Simulation summary

Within LDA, Ca-substituted wurtzite ZnO (25% cation-site substitution) ((0001) film at +2% biaxial strain, one quasi-random Zn36Ca12O48 cell) (remark: not checked against measurements) is found to have a static dielectric constant perpendicular to c at fixed strain of 8.95 and an ε33^S (static) of 11.43.